{"compound": "underdense amorphous InGaZnO4 of density 5.24 g/cm³", "system": "Zn atom (bonded to 4 O; 2.41 Å from the defect) at interstitial H (charge -1; as a hydroxyl; nearest metals Zn at 2.4 Å, Zn at 2.4 Å, Ga at 2.6 Å, In at 2.9 Å and In at 3.5 Å)", "method": "r²SCAN", "remark": "such values missed their lab check; a learned potential made the glass; it may ionize in a larger cell; metals trap two of the electrons, and in HSE06 such forms are almost never as stable as charge +1", "⁶⁷Zn NQCC (C_Q) [MHz]": 34.1, "η_Q": 0.53}